Computed values

DFT-r2SCAN run on ScRhAu4 (space group C2/m) finished: permittivity at 633 nm (ε1) = 1.4, permittivity at 633 nm (ε2) = 21
DFT-r2SCAN run on Ca3Rh2Zn3 (space group Cmcm) finished: permittivity at 633 nm (ε1) = -6.2, permittivity at 633 nm (ε2) = 14
DFT-r2SCAN run on Ca-Cu-In compound CaCu4In8 (space group I4/mmm) finished: permittivity at 633 nm (ε1) = -25, permittivity at 633 nm (ε2) = 29
DFT-r2SCAN run on Ca3Pt3CuAs4 (calcium platinum copper arsenide) (space group Pmmm) finished: permittivity at 633 nm (ε1) = 2.4, permittivity at 633 nm (ε2) = 12
DFT-r2SCAN run on Y-Mg-Ag compound Y4MgAg5 (space group P4/mmm) finished: permittivity at 633 nm (ε1) = -5.6, permittivity at 633 nm (ε2) = 10
DFT-r2SCAN run on Y3Ir2PtIn2Sn (space group Amm2) finished: permittivity at 633 nm (ε1) = 2.3, permittivity at 633 nm (ε2) = 14
DFT-r2SCAN run on Ca-Rh-In compound CaRh2In3 (space group Cmcm) finished: permittivity at 633 nm (ε1) = -2.9, permittivity at 633 nm (ε2) = 14
DFT-r2SCAN run on Ca-Ga compound CaGa5 (space group I4/mmm) finished: permittivity at 633 nm (ε1) = 0.05, permittivity at 633 nm (ε2) = 29
DFT-r2SCAN run on Mg-Ag-Zn compound Mg7Ag2Zn2 (space group Imm2) finished: permittivity at 633 nm (ε1) = -28, permittivity at 633 nm (ε2) = 16
DFT-r2SCAN run on Pd-Au-Bi compound Pd6Au5Bi (space group Immm) finished: permittivity at 633 nm (ε1) = -8.9, permittivity at 633 nm (ε2) = 19
DFT-r2SCAN run on La-Ir-Au compound La3IrAu2 (space group C2/m) finished: permittivity at 633 nm (ε1) = -17, permittivity at 633 nm (ε2) = 13
DFT-r2SCAN run on Rh2SiSb (space group P21/m) finished: permittivity at 633 nm (ε1) = 10, permittivity at 633 nm (ε2) = 20
DFT-r2SCAN run on vanadium (V) (space group Fd-3m) finished: permittivity at 633 nm (ε1) = -4.6, permittivity at 633 nm (ε2) = 50
DFT-r2SCAN run on MgPd7Se2 (magnesium palladium selenide) (space group I4/mmm) finished: permittivity at 633 nm (ε1) = -6.4, permittivity at 633 nm (ε2) = 23
DFT-r2SCAN run on V-Mo-Ru compound V2Mo3Ru (space group I41/amd) finished: permittivity at 633 nm (ε1) = 3.7, permittivity at 633 nm (ε2) = 35
DFT-r2SCAN run on Ag4SF2 (space group P2/m) finished: permittivity at 633 nm (ε1) = 3.8, permittivity at 633 nm (ε2) = 3.6
DFT-r2SCAN run on HfVAl2 (space group P4/mmm) finished: permittivity at 633 nm (ε1) = 0.48, permittivity at 633 nm (ε2) = 22
DFT-r2SCAN run on Ti3Mo3Sb2 (titanium molybdenum antimonide) (space group R32) finished: permittivity at 633 nm (ε1) = 6.3, permittivity at 633 nm (ε2) = 33
DFT-r2SCAN run on Ru-Pd-Al compound RuPd4Al5 (space group P4/mmm) finished: permittivity at 633 nm (ε1) = -8.2, permittivity at 633 nm (ε2) = 8.2
DFT-r2SCAN run on Y-Zr-Zn compound YZrZn17 (space group R3m) finished: permittivity at 633 nm (ε1) = 4.2, permittivity at 633 nm (ε2) = 29
DFT-r2SCAN run on Zr4CoAl (space group I422) finished: permittivity at 633 nm (ε1) = -5.4, permittivity at 633 nm (ε2) = 20
DFT-r2SCAN run on Pt6BBi2 (space group C2/m) finished: permittivity at 633 nm (ε1) = 3.6, permittivity at 633 nm (ε2) = 30
DFT-r2SCAN run on Ca2Ni4PtGe3 (space group P-4m2) finished: permittivity at 633 nm (ε1) = -7.4, permittivity at 633 nm (ε2) = 13
DFT-r2SCAN run on Ru-Rh-Pd-Pt compound RuRhPdPt (space group P4mm) finished: permittivity at 633 nm (ε1) = -30, permittivity at 633 nm (ε2) = 30
DFT-r2SCAN run on MgPdPt (space group P63/mmc) finished: permittivity at 633 nm (ε1) = -2.9, permittivity at 633 nm (ε2) = 19
DFT-r2SCAN run on Ca3Ga4Ge2 (calcium gallium germanide) (space group P-62m) finished: permittivity at 633 nm (ε1) = 3.8, permittivity at 633 nm (ε2) = 33
DFT-r2SCAN run on BaCa2Cu2Ge2 (barium calcium copper germanide) (space group R-3m) finished: permittivity at 633 nm (ε1) = 13, permittivity at 633 nm (ε2) = 17
DFT-r2SCAN run on Ca-Pd-Cu compound Ca6Pd5Cu (space group Immm) finished: permittivity at 633 nm (ε1) = -12, permittivity at 633 nm (ε2) = 7.6
r2SCAN+rVV10 run on BaCuSb2 (barium copper antimonide) (space group P4/nmm) finished: permittivity at 633 nm (ε1) = 1.8, permittivity at 633 nm (ε2) = 3.5
DFT-r2SCAN run on Zr-Fe-Rh compound ZrFe4Rh (space group F-43m) finished: permittivity at 633 nm (ε1) = -7.0, permittivity at 633 nm (ε2) = 29
DFT-r2SCAN run on Ni9AlSb2 (nickel aluminum antimonide) (space group P4/mmm) finished: permittivity at 633 nm (ε1) = -13, permittivity at 633 nm (ε2) = 24
DFT-r2SCAN run on InGa2Sn3 (space group Pn-3m) finished: permittivity at 633 nm (ε1) = -25, permittivity at 633 nm (ε2) = 20